Simulation summary

Cr2Ti3Hf2N7 in R3m; BEEF-vdW (remark: doubtful: it includes the strain energy of another functional's geometry); heat of formation: -1.28 eV per atom
K2SF2Cl4 in I4/mmm; SevenNet-l3i5 (machine-learned potential); average volume per atom: 24.7 Å³/atom
Ba2InAl in R3m; DFT (r2SCAN); heat of formation: -0.37 eV per atom
HfTa3W4 in P4/mmm; DFT (r2SCAN); density: 17.60 g/cm^3; mean nearest-neighbour distance: 2.806 Å; unit-cell edge length a: 4.596 Å; lattice parameter c: 6.507 Å; mean bond length between the W site and its 8 nearest neighbours: 2.816 Å
Lu2TaNbO8 in P2; SevenNet-0 (machine-learned potential) (remark: doubtful: it relaxed to a cell whose proportions differ from the given one's by over 8%); bulk modulus K: 116 GPa
Nb5Ge3 in I4/mcm, +0.5% biaxial strain in the (100) plane; DFT (r2SCAN); average volume per atom: 16.9 Å³/atom
TiAgCoCu in Pmmm; MACE-MPA-0 (machine-learned potential) (remark: doubtful: it relaxed to a cell whose proportions differ from the given one's by over 8%; without LO-TO splitting); highest optical phonon frequency at Γ: 241 cm⁻¹
Ba2PdNiSb2 in P-6m2; rev-vdW-DF2; magnetic moment: 0.04 Bohr magnetons per atom